Simulation summary

HSE06-D3//r²SCAN+rVV10 run on NF3 adsorbed on α-cristobalite SiO2(101) with 2.4 OSiMe3 and 2.4 OH per nm², coverage 0.61 per nm², reacted: split into CH3NF2 (with CH3 from the surface, unbound) and F (on Si), 1 F-N bond opened (remark: not checked against measurements; one of several forms of this termination; other products may be lower) finished: reactive adsorption energy from the gas (negative if exothermic) = -3.62 eV
r²SCAN+rVV10 run on SiH3 adsorption on OH- and H-covered Si(100)-2×1, one OH and one H per dimer, all OH on the same side of the row, coverage 0.85 per nm², reacted: SiOH4 (with OH from the surface, unbound) (remark: not checked against measurements; other products may be lower) finished: reactive adsorption energy from the gas (negative if exothermic) = -1.04 eV